Calculated properties

reaction HfCp2Cl2* + SiH3* → HfCp2Cl* + SiH3Cl* on Si-terminated HfSi(210) (axes b < c < a) / harmonic transition-state theory on optB88-vdW//rev-vdW-DF2 (remark: the same calculation in rev-vdW-DF2 missed its lab check on barriers; only an estimate, as no saddle converged) / log10 of the forward rate constant in s⁻¹ (200 °C, per site at unit coverages) -0.9 / log10 of the forward rate constant in s⁻¹ (300 °C, per site at unit coverages) 1.3 / log10 of the forward rate constant in s⁻¹ (400 °C, per site at unit coverages) 2.9 / log10 of the backward rate constant in s⁻¹ (300 °C, per site at unit coverages) 6.3
reaction SiCl3OH* → SiCl3* + OH* on Si-terminated tetragonal WSi2(112) precovered with 12.9 O per nm², A = 1.24 nm² / harmonic transition-state theory on optB88-vdW//rev-vdW-DF2 (remark: the same calculation in rev-vdW-DF2 missed its lab check on clean surfaces' barriers; the surface itself rearranges; it may split as it lands; may include a further rebuilding of the surface; only an estimate, as no saddle converged) / log10 of the forward rate constant in s⁻¹ (200 °C) -4.6 / log10 of the forward rate constant in s⁻¹ (300 °C) -1.4 / log10 of the forward rate constant in s⁻¹ (400 °C) 0.9
RhO(hfac)* → Rh(hfac)* + O* on Rh(100), hfac: hexafluoroacetylacetonate / harmonic transition-state theory on RPBE//rev-vdW-DF2 / log10 of the forward rate constant in s⁻¹ (200 °C) 8.6 / log10 of the forward rate constant in s⁻¹ (300 °C) 9.5 / log10 of the forward rate constant in s⁻¹ (400 °C) 10.0
reaction SiFN(CH3)2* → N(CH3)2* + SiF* on Si/Ti-terminated C54-TiSi2(131) (axes a < b < c) / harmonic transition-state theory on RPBE//rev-vdW-DF2 / log10 of the forward rate constant in s⁻¹ (200 °C) 10.1 / log10 of the forward rate constant in s⁻¹ (300 °C) 10.7 / log10 of the forward rate constant in s⁻¹ (400 °C) 11.1 / log10 of the backward rate constant in s⁻¹ (300 °C, per site at unit coverages) 10.0
decomposition of HCO* to CH* + O* over silicon-terminated Mo3Si(110) with preadsorbed carbon (11.1 atoms/nm²), A = 1.35 nm² / harmonic transition-state theory on rev-vdW-DF2 (remark: this method missed its lab check on clean surfaces' barriers; the surface itself rearranges; the layer rearranges into a lower form than its reference; the layer has a lower arrangement that the search missed; counts from the reactant's rearranged layer; may include a further rebuilding of the surface) / log10 of the forward rate constant in s⁻¹ (200 °C) 3.2 / log10 of the forward rate constant in s⁻¹ (300 °C) 5.0 / log10 of the forward rate constant in s⁻¹ (400 °C) 6.3
SiH3N(CH3)2* → SiH2N(CH3)2* + H* on CoSi(100) (Co/Si-terminated) with 2.6 nm⁻² of preadsorbed acetylacetonate, 1.56 nm² cell, acac: acetylacetonate / harmonic transition-state theory on RPBE//rev-vdW-DF2 (remark: it may split as it lands; may be too fast, as any rise to the separated fragments isn't counted; the reactant is unbound in this method, so this means little) / log10 of the forward rate constant in s⁻¹ (200 °C) 0.2 / log10 of the forward rate constant in s⁻¹ (300 °C) 1.9 / log10 of the forward rate constant in s⁻¹ (400 °C) 3.0
surface step MoO(OH)Br2* + H* → MoOBr2* + H2O* on the Mo/Si-terminated (110) surface of tetragonal MoSi2 / harmonic transition-state theory on RPBE//rev-vdW-DF2 (remark: the saddle is only one stage's, and another may be higher; DFT didn't follow the whole path) / log10 of the forward rate constant in s⁻¹ (200 °C, per site at unit coverages) -4.3 / log10 of the forward rate constant in s⁻¹ (300 °C, per site at unit coverages) -1.3 / log10 of the forward rate constant in s⁻¹ (400 °C, per site at unit coverages) 0.8 / log10 of the backward rate constant in s⁻¹ (300 °C, per site at unit coverages) 3.0
the reaction MoHCp(CO)3* + O* → MoH(cyclo[CCHCHCHCH])(CO)3* + OH* on Mo(110) precovered with 11.4 O per nm², 1.75 nm² cell / harmonic transition-state theory on rev-vdW-DF2 (remark: this method missed its lab check on clean surfaces' barriers; a bond is so stretched that an adsorbate may be little more than its pieces; it may split as it lands; the layer rearranges into a lower form than its reference; the layer has a lower arrangement that the search missed; the barrier may be far too high, as the path may not begin at the reactant's lowest pose; the layer rearranges into a higher form than its reference, and a lower one may exist; may be too fast, as any rise to the separated fragments isn't counted) / log10 of the forward rate constant in s⁻¹ (200 °C, per site at unit coverages) -12.4 / log10 of the forward rate constant in s⁻¹ (300 °C, per site at unit coverages) -8.1 / log10 of the forward rate constant in s⁻¹ (400 °C, per site at unit coverages) -5.0
detachment of the C(CHCH3)CHCHCHCH ring from Ir(cyclo[C(CHCH3)CHCHCHCH])* on Ir(211), with both the ring and Ir remaining adsorbed / harmonic transition-state theory on rev-vdW-DF2 (remark: this method missed its lab check on barriers; an adsorbate's ring lies on the surface, and has nearly left its metal; the saddle has no imaginary mode on a rigid slab) / log10 of the forward rate constant in s⁻¹ (200 °C) 2.6 / log10 of the forward rate constant in s⁻¹ (300 °C) 4.4 / log10 of the forward rate constant in s⁻¹ (400 °C) 5.7
splitting of chemisorbed CH3CHCH2N(CH3)CH3 into adsorbed CH3CHCHN(CH3)CH3 and a hydrogen adatom on Al-terminated Ni2Al3(10-11) / harmonic transition-state theory on r2SCAN+rVV10//rev-vdW-DF2 (remark: the same calculation in rev-vdW-DF2 missed its lab check on barriers) / log10 of the forward rate constant in s⁻¹ (200 °C) 0.1 / log10 of the forward rate constant in s⁻¹ (300 °C) 2.6 / log10 of the forward rate constant in s⁻¹ (400 °C) 4.5 / log10 of the backward rate constant in s⁻¹ (300 °C, per site at unit coverages) 0.7
reaction Ni(CH2CHCH2)2* → Ni(CH2CHCH2)(CH2CHCH)* + H* on Ni-terminated δ-Ni2Si(100) (axes b < a < c) precovered with 7.6 H per nm², A = 1.05 nm² / harmonic transition-state theory on RPBE//rev-vdW-DF2 (remark: the layer rearranges into a higher form than its reference, and a lower one may exist; may be too fast, as any rise to the separated fragments isn't counted) / log10 of the forward rate constant in s⁻¹ (200 °C) 3.1 / log10 of the forward rate constant in s⁻¹ (300 °C) 4.7 / log10 of the forward rate constant in s⁻¹ (400 °C) 5.8 / log10 of the reaction probability per collision from the gas (300 °C, if the layer doesn't block it) -7.9
the reaction cyclo[CH(SiH)CHCHCHCH]* → (Cp)* + SiH* on Co/Si-terminated CoSi2(110) / harmonic transition-state theory on rev-vdW-DF2 (remark: this method missed its lab check on barriers) / log10 of the forward rate constant in s⁻¹ (200 °C) 7.8 / log10 of the forward rate constant in s⁻¹ (300 °C) 8.9 / log10 of the forward rate constant in s⁻¹ (400 °C) 9.7 / log10 of the backward rate constant in s⁻¹ (300 °C, per site at unit coverages) 4.8
dissociation of adsorbed CH2C(CH2)NCH into adsorbed CH2C(CH2)N and CH on Ni/Si-terminated NiSi(010) (lattice parameters b < a < c) / harmonic transition-state theory on rev-vdW-DF2 (remark: this method missed its lab check on barriers; the saddle has no imaginary mode on a rigid slab) / log10 of the forward rate constant in s⁻¹ (200 °C) 1.7 / log10 of the forward rate constant in s⁻¹ (300 °C) 3.8 / log10 of the forward rate constant in s⁻¹ (400 °C) 5.2 / log10 of the backward rate constant in s⁻¹ (300 °C, per site at unit coverages) -1.7
the reaction CH2CH* → C2H2* + H* on Al-terminated D023-ZrAl3(110) / harmonic transition-state theory on rev-vdW-DF2 (remark: this method missed its lab check on barriers) / log10 of the forward rate constant in s⁻¹ (200 °C) 5.4 / log10 of the forward rate constant in s⁻¹ (300 °C) 6.7 / log10 of the forward rate constant in s⁻¹ (400 °C) 7.5 / log10 of the backward rate constant in s⁻¹ (300 °C, per site at unit coverages) 4.5
the reaction HCHO* → CH2* + O* on Al-terminated NiAl(100) / harmonic transition-state theory on RPBE//rev-vdW-DF2 / log10 of the forward rate constant in s⁻¹ (200 °C) 6.6 / log10 of the forward rate constant in s⁻¹ (300 °C) 7.8 / log10 of the forward rate constant in s⁻¹ (400 °C) 8.7 / log10 of the backward rate constant in s⁻¹ (300 °C, per site at unit coverages) -5.2 / log10 of the reaction probability per collision from the gas (300 °C) 0.0
splitting of chemisorbed CH3O into adsorbed CH3 and an oxygen adatom on Si-terminated Mo5Si3(110) / harmonic transition-state theory on rev-vdW-DF2 (remark: this method missed its lab check on barriers) / log10 of the forward rate constant in s⁻¹ (200 °C) 1.5 / log10 of the forward rate constant in s⁻¹ (300 °C) 3.8 / log10 of the forward rate constant in s⁻¹ (400 °C) 5.5 / log10 of the backward rate constant in s⁻¹ (300 °C, per site at unit coverages) -5.1